Calculated properties

bcc Fe (Im-3m), (100) surface; r2SCAN; work function: 3.7 eV; vs measured: work function 4.67 eV (α, single crystal, (100) face, electropolished, cleaned by argon ion bombardment and annealing)
VGaO2 (0001) (R-3m, No. 166); r2SCAN; work function: 4.3 eV
Pd4Ni3 (0 0 1) (I4/mmm, No. 139); r2SCAN; work function: 4.9 eV
TiMnFeGa (F-43m), (210) surface; r2SCAN+rVV10; work function: 4.1 eV